Simulation summary

Q: What does PBEsol+D3 give for tetragonal NOIF4 (space group I4cm) (at 1 GPa) (remark: doubtful)?
A: The harmonic mean of the directional hole effective masses is 6.347 m₀.